First-principles data

1. single In atom adsorbed on monolayer 1T-HfS$_2$, prior to any reaction with the substrate: r²SCAN+rVV10 (remark: this method missed its lab check) binding energy against the free atom (positive if bound) 2.26 eV
2. single Mg adatom on hydroxylated monoclinic HfO2(-111), with 2.3 terminal OH and 2.3 bridging OH per nm², prior to any reaction with the substrate: HSE06+D3(BJ)//r²SCAN+rVV10 (remark: the same calculation in r2SCAN+rVV10 missed its lab check) binding energy against the free atom (positive if bound) 0.74 eV
3. single Ti adatom on α-cristobalite SiO2(101) with 2.4 OSiMe3 and 2.4 OH per nm², prior to any reaction with the substrate: DFT-PBEsol (remark: the same calculation in r2SCAN+rVV10 missed its lab check; may include a change of the surface itself; an atom lies within the surface) binding energy against the free atom (positive if bound) 1.02 eV